Computed values

tetragonal Cs2MoF5 (P4/mmm, tetragonal), V_F^0 defect (6-fold site), pure-element reservoirs, 32-atom supercell; GGA-PBEsol; defect formation energy: 3.04 eV